According to BEEF-vdW, NiSn (space group P63/mmc) has a density of states within about 0.4 eV of the Fermi level of 0.478 states/eV per atom. At the HISS level, the (100) surface of InAl2NP2 (space group I-4m2) (7.5 Å film) shows an electron affinity of 3.7 eV. At the PET-MAD-S 1.6 (machine-learned potential) level, Sn substituting for Sb in La2YSb2 (space group P4/mbm) (1 in 16) shows a substitution energy of 0.8 eV. According to PET-MAD-S 1.6 (machine-learned potential), substitutional arsenic on the antimony site (As_Sb) in Ti10Al3Sb3 (space group P-62m) (1 in 6) has a substitution energy of -1.1 eV. According to PBEsol, CsRbBr2F2 (space group I4mm) has a bulk modulus of 20 GPa. According to PBEsol, ZnHgSe2 (space group Cm) has a density of 6.910 g/cm³, a mean distance to the nearest neighbour of 2.497 Å, a lattice constant a of 13.78 Å, a lattice constant b of 4.140 Å, a lattice constant c of 7.242 Å and a β of the conventional cell of 99.57 °. According to LDA, ZnHg2S3 (space group P1) has a volume of 20 Å³/atom. At the HISS level, a nanosheet of Sn4PtS9Se (space group Cm) (1 layer) shows a calculated band gap of 2.8 eV. According to PBEsol, a neutral silicon-on-aluminum antisite defect (Si_Al) (8-fold site) in Fe2AlSi (space group Pm-3m) (32-atom cell, from the pure elements) has a defect formation energy of -0.6 eV. According to PET-OMat-S (machine-learned potential), substitutional cadmium on the tantalum site (Cd_Ta) (site 2 of 2) in 4Hb-TaS2 (space group P63/mmc) (1 in 12) (remark: doubtful: it includes the strain energy of another functional's geometry) has a substitution energy of 3.4 eV. At the optB88-vdW level, Hf3TiSe4Te4 (space group P3m1) shows a density of states within about 0.4 eV of the Fermi level of 0.355 states/eV per atom. According to HSE06, Ti substituting for Ga (site 2 of 4) in CdGa4P4S (space group Cm) (1 in 12) (remark: doubtful: it includes the strain energy of another functional's geometry) has a substitution energy of 0.2 eV. At the r2SCAN level, a neutral cadmium-on-zinc antisite defect (Cd_Zn) in Cd2Hg3ZnS6 (space group P3m1) (48-atom cell, from the pure elements) shows a defect formation energy of 0.0 eV. At the PBEsol+DMFT level, the (010) surface of FeNb2O6 (space group C2/m) (7.5 Å film) shows a largest lasting moment of a d shell in the paramagnet of 3.869 μB and a largest instantaneous moment of a d shell of 3.889 μB. At the HSE06 level, Ti2Ag3 (space group P4/nmm) shows a density of states within about 0.2 eV of the Fermi level of 0.360 states/eV per atom, a spin polarisation near the Fermi level of 9.59 % and a largest spin moment on one atom of 0.806 μB. At the PBEsol level, substitutional zirconium on the aluminum site (Zr_Al) (site 2 of 2) in CaAl2O4 (space group P21/m) (1 in 8) shows a substitution energy of 2.9 eV.